Computed values

With r²SCAN+rVV10, we obtain for Ta(NtBu)(NEt2)3 adsorbed on bare Ti(0001) (coverage 0.64 per nm², intact) (remark: the slab's magnetism is unchecked; the slab's magnetism is probably much exaggerated; at best metastable, as a reacted form is lower in r2SCAN+rVV10) a change in work function on adsorption (ΔΦ) of -1.61 eV and an absolute Hirshfeld spin moment of the adsorbate of 1.33 μ_B.